DFT results

At the N12 level, FePt₂Ag in P4/mmm shows a DOS near EF (about ±0.2 eV) of 0.688 states/eV per atom, a ⟨vF⟩ of 4.861 10⁵ m/s, a spin polarization P close to the Fermi level of -37.32 %, a maximum site-projected spin moment of 2.783 μB, a magnetocrystalline anisotropy energy E_MCA (positive favors an easy axis) of 0.828 meV per atom and a MCA energy density (+ easy axis, − easy plane) of 9.033 MJ/m³. According to r2SCAN+rVV10, NiAg₅ in Cmmm has a DOS near EF (about ±0.2 eV) of 0.344 states/eV per atom. According to PBEsol+SOC, UAsSe in P4/nmm has a DOS near EF (about ±0.2 eV) of 1.475 states/eV per atom, a maximum site-projected spin moment of 1.642 μB and a largest single-atom μ_orb (magnitude) of 2.176 μB. Measurements on it find an ordered moment of 1.5 μB (ZrSiS type, for U). At the optB88-vdW level, CuBiS in P1 shows a DOS near EF (about ±0.2 eV) of 0.174 states/eV per atom. According to r2SCAN+D3(BJ), TiSnTaSe₆ in P3m1 has a DOS near EF (about ±0.2 eV) of 0.324 states/eV per atom. According to optB86b-vdW, NiCu₇ in I4/mmm has a DOS near EF (about ±0.2 eV) of 0.384 states/eV per atom. At the DFT-r2SCAN level, Cu2GeTe3 in Imm2 (+0.5% uniaxial strain along [001]) shows a DOS near EF (about ±0.2 eV) of 0.153 states/eV per atom. According to DFT (LDA), Zr₂Ir₂InAl in P6̄m2 has a DOS near EF (about ±0.2 eV) of 0.626 states/eV per atom. According to HSE12s+SOC, Sr₄Au₃Sb in I4/mmm ((001) biaxial strain, ε = +1%) has a DOS near EF (about ±0.2 eV) of 0.434 states/eV per atom, an elastic strain energy of 1.631 meV per atom and a half-trace of the in-plane stress tensor (compression negative) of 0.804 GPa. According to AM05, Sc₄RuCo in I422 (under 8 GPa pressure) has a DOS near EF (about ±0.2 eV) of 1.014 states/eV per atom. According to SOGGA11, ErFeC₂ in Amm2 has a DOS near EF (about ±0.2 eV) of 2.105 states/eV per atom, a ⟨vF⟩ of 0.618 10⁵ m/s, a spin polarization P close to the Fermi level of -75.86 % and a maximum site-projected spin moment of 2.597 μB. At the DFT (LDA) level, CuBiSb in I4mm (remark: doubtful) shows a DOS near EF (about ±0.2 eV) of 0.455 states/eV per atom and a ⟨vF⟩ of 9.551 10⁵ m/s. At the mBEEF level, LiIr₂CuO₆ in R3 shows a DOS near EF (about ±0.2 eV) of 0.531 states/eV per atom. According to DFT-PBEsol, CuIn₂Bi in R3m has a DOS near EF (about ±0.2 eV) of 0.440 states/eV per atom and a ⟨vF⟩ of 9.073 10⁵ m/s. According to DFT-r2SCAN, Sc₂InSe in R3m has a DOS near EF (about ±0.2 eV) of 0.617 states/eV per atom and a ⟨vF⟩ of 3.505 10⁵ m/s. At the DFT-PBEsol level, TaV₇ in I4/mmm shows a DOS near EF (about ±0.2 eV) of 1.689 states/eV per atom. At the DFT-HSE06 level, Co₃Pd₂Ni₃ in P3m1 shows a DOS near EF (about ±0.2 eV) of 0.403 states/eV per atom, a spin polarization P close to the Fermi level of -43.91 % and a maximum site-projected spin moment of 2.156 μB. At the DFT-r2SCAN level, Au₈In in I4/mmm (remark: doubtful) shows a DOS near EF (about ±0.2 eV) of 0.313 states/eV per atom. At the vdW-DF-cx level, Nb2PtAg3 in Pmm2 shows a DOS near EF (about ±0.2 eV) of 0.483 states/eV per atom. At the r2SCAN-L level, TiSnS₂Se₂ in P3̄m1 shows a DOS near EF (about ±0.2 eV) of 0.111 states/eV per atom. At the HISS level, B2 RuAl in Pm3̄m (under +3% shear between [001] and [110]) shows a DOS near EF (about ±0.2 eV) of 0.551 states/eV per atom, a ⟨vF⟩ of 7.149 10⁵ m/s, an elastic strain energy of 5.254 meV per atom and a σ_shear of 4.151 GPa. At the DFT-PBEsol level, Pt₃AuCd₄ in P4/mmm (lattice fixed to that of Pt₃AuZn₄) shows a DOS near EF (about ±0.2 eV) of 0.228 states/eV per atom. According to DFT-PBEsol, K2NiF4-type Sr₂VO₄ has a DOS near EF (about ±0.2 eV) of 0.325 states/eV per atom, a spin polarization P close to the Fermi level of 82.52 % and a maximum site-projected spin moment of 0.588 μB. According to vdW-DF-cx, NiAs-type ZrTe in P6₃/mmc has a DOS near EF (about ±0.2 eV) of 0.367 states/eV per atom and an energy relative to the P6̄m2 phase of 51.18 meV per atom.